With r²SCAN+D3(BJ), we obtain for a sheet of Zn2PBr (+1.5% uniaxial strain along a shortest lattice vector, other dimensions held) (remark: doubtful) an ionisation energy of 4.37 eV.
With GGA-PBE, we obtain for a sheet of ZnHgBr4 an ionisation energy of 6.71 eV.
With PBE+D3(BJ), we obtain for a sheet of GaInSe2 (with the lattice vectors of InGaS2) (remark: doubtful) an ionisation energy of 5.54 eV.
Calculations on a sheet of ZrS2 (isotropic in-plane strain of -1.5%) with GGA-PBE yield an ionisation energy of 6.87 eV.